First-principles data

At the DFT-r2SCAN level, a Ga atom (with a share of the trapped electrons; neighbours O at 1.87, 1.88 and 1.93 Å; nearest metal In at 2.66 Å; 2.78 Å from the defect) at interstitial H (charge -1; as a hydroxyl; nearest metals Zn at 2.4 Å, Zn at 2.4 Å, Zn at 2.5 Å, In at 2.7 Å and Ga at 2.8 Å) in amorphous InGaZnO4 (remark: a learned potential made the glass; metals trap two of the electrons, and in HSE06 such forms are almost never as stable as charge +1; includes a lasting rearrangement of the glass) shows a gain of s electrons in the atom's sphere (relative to the same atom without the defect) of 0.05.